DFT-r2SCAN run on osmium [P63/mmc, No. 194], sheared along [1-100] on (0001), cell otherwise free to relax finished: strain perpendicular to the slip plane at a shear strain of 1.4% = 0.0 %, strain perpendicular to the slip plane at a shear strain of 3.5% = 0.1 %, strain perpendicular to the slip plane at a shear strain of 7% = 0.5 %, strain perpendicular to the slip plane at a shear strain of 10.5% = 1.0 %, strain perpendicular to the slip plane at a shear strain of 12.2% = 1.3 %, strain perpendicular to the slip plane at a shear strain of 14% = 1.6 %
rev-vdW-DF2//r²SCAN+rVV10 run on F adsorbed on clean Ru(10-10), coverage 26.2 nm⁻², reaction 1/2 F2(g) → F(surface), 0.92 nm^2 surface supercell (remark: r2SCAN+rVV10 missed its lab check; a rebuilt layer, which a real surface needn't reach; its electronic state is in doubt; r2SCAN+rVV10's magnetism here may be an artefact) finished: mean energy change of the reaction on going from zero to this coverage = -2.42 eV, coverage-averaged reaction energy, 17.4 nm⁻² → this coverage = -1.76 eV
r²SCAN+rVV10 on rev-vdW-DF2 geometries run on bare monoclinic ZrO2(001) substrate, ordered monolayer of the amine C18H39N (R-NH2 → RNH2*, R = octadecyl), 3.73 molecules/nm², 1 per cell (remark: not checked against measurements; the surface may rebuild to a lower form) finished: SAM formation energy per molecule vs the unfunctionalized surface and gas-phase precursor (negative if exothermic) = -3.02 eV
LC-ωPBE-D3(BJ)/SMD//B3LYP-D4 run on the aqueous cleavage of the B-N bond of B(OH)2-NHBH2 (a cluster model of boron nitride) by water, 3 further explicit waters, in pure water, associative path (remark: this method missed its lab check; in ωB97M-V/SMD it lies below a neighboring minimum, so is no barrier from that side) finished: relative Gibbs energy of TS3 (B-N scission, 25 °C, separated reactants = 0) = 62.2 kJ/mol